First-principles data

Q: What does HSE06-D3(BJ)//r2SCAN+rVV10 give for the reaction HfH3* + F* + SiH4(g) → HfH4* + SiH3F(g) at a top Hf atom (originally bonded to 5 F and 1 O) on a-HfO₂ surface, F surface density 6.7 nm⁻² (1.19 nm^2 surface supercell) (remark: not checked against measurements; one patch of a glass that a learned potential made; the surface is metastable, as it has a lower form)?
A: The reaction energy of ligand uptake is 0.90 eV.